Simulation summary

compound, space group, system, method, remark, result
rhombohedral LaAlO3, -, "vacancy on the Al sublattice (V(Al)), net spin 1 μB at charge 0 and 0 μB at charge -1", DD-r²SCAN, the same atoms are lower as another defect; one charge is never the lowest (negative U); such values missed their lab check, emission width at 0 K (electron capture at charge 0) 0.52 eV
otherwise clean Ge(001)-2×1, -, "reaction SbH* → Sb* + H* (decomposition of an adsorbed fragment; the group's H moves to a surface Ge atom that is two bonds from its site) bridging the two atoms of one dimer (Ge and Ge), 2.56 nm² cell", transition-state theory on r²SCAN+rVV10, this method missed its lab check on barriers, log10 of the rate constant of crossing the barrier in s⁻¹ (300 °C) 6.4; log10 of the rate constant of crossing the barrier in s⁻¹ (400 °C) 7.4; log10 of the rate constant of crossing the barrier in s⁻¹ (500 °C) 8.1
H_O in a-SnZnO (Sn:Zn = 2:1), -, -, DD-PBE0, a learned potential made the glass; not checked against measurements; in r2SCAN it would probably ionise first at some sites, "standard deviation over sites of the lowest single-hop barrier (charge +1, from H on metal to a hydroxyl) 0.59 eV"
wurtzite-type Al0.75Sc0.25N containing O at 6.25% of anion sites and charge-balancing cation vacancies at 2.08% of cation sites, -, "(0001) film at +3% biaxial strain, one quasi-random Al35Sc12N45O3 cell, uniform polarization reversal through the layered hexagonal structure", r²SCAN+rVV10, -, spontaneous polarization (half the charge switched along c) 94.3 μC/cm²; mean travel of the anions relative to the cations 0.896 Å; effective charge of an anion over its travel -3.03 e
Ta, Im-3m, Ar migration by the interstitial mechanism, RPBE on rescaled r²SCAN geometries, not checked against measurements, migration barrier for diffusion in three dimensions (without zero-point energy) 0.50 eV; migration barrier for diffusion in three dimensions (with zero-point energy from r2SCAN) 0.49 eV
hydroxylated (-111)-oriented monoclinic HfO2 surface with 2.3 × 10¹⁴ terminal and 2.3 × 10¹⁴ bridging OH per cm², -, "band of the antisymmetric In-C stretch of CH3 bonded to In (one mode per cell) at the reacting site after the step O-H* + InMe3 → O-InMe2* + CH4, 1.3 nm² cell", rev-vdW-DF2, not checked against measurements; the product may have lower forms, "infrared intensity (per cell, field normal to the surface) 0.1 km/mol"
additional S atom in a-TaN, -, mean over cells, r2SCAN, "not checked against measurements; the glass itself settled at a saddle, which makes this unsure; one hop may have a higher saddle; leaves out a cell with no converged saddle; a learned potential made the glass", zero-point correction to the activation energy of permeation (from triplet S2 gas) 0.04 eV
sapphire (Al2O3), -, "substitutional Co impurity at the Al site (Co(Al)), net spin 1 μB at charge +1 and 0 μB at charge 0", r2SCAN, this method missed its lab check, transition level above valence band (+1/0) 0.83 eV; transition level below conduction band (+1/0) 6.32 eV